DFT results

Calculations on Ge2As2Se in Cmc2_1 (temperature: 600, bands: hse06, carriers: electrons, doping: 19) with AMSET without the carriers' screening of phonons (r2SCAN's bands fitted to HSE06's, with spin-orbit coupling) yield an AMSET thermopower at n = 10¹⁹ cm⁻³ and T = 600 K of -402 uV/K, a (S²σ)_max (n-type, T = 600 K, AMSET) of 60.6 μW/(cm K²), a maximum n-type power factor along the best axis at 600 K (AMSET) of 103.5 μW/(cm K²), an AMSET peak σS² along the most favourable axis divided by σS² along the least favourable axis at equal n-type doping and 600 K of 2.8 and a ZT at optimal n-type doping (T = 600 K, assumed κ_L) of 1.53.

With AMSET without the carriers' screening of phonons (r2SCAN's bands fitted to HSE06's, with spin-orbit coupling), we obtain for OsW2Te4 in P-1 (temperature: 600, bands: hse06, carriers: electrons, doping: 19) an AMSET thermopower at n = 10¹⁹ cm⁻³ and T = 600 K of -377 uV/K, a (S²σ)_max (n-type, T = 600 K, AMSET) of 45.6 μW/(cm K²), a maximum n-type power factor along the best axis at 600 K (AMSET) of 66.9 μW/(cm K²), an AMSET peak σS² along the most favourable axis divided by σS² along the least favourable axis at equal n-type doping and 600 K of 3.2 and a ZT at optimal n-type doping (T = 600 K, assumed κ_L) of 1.68.